First-principles data

DFT (PBE) gives Li₂CdSiO₄ [No. 20] (+1% strain applied along the [001] axis) an a-axis length of 7.466 Å, a unit-cell parameter b of 8.057 Å, a unit-cell edge length c of 6.453 Å, a ρ_calc of 3.737 g/cm³, a mean distance to the closest neighbouring atom of 1.803 Å and a minimum distance from Cd to its nearest neighbors of 2.170 Å.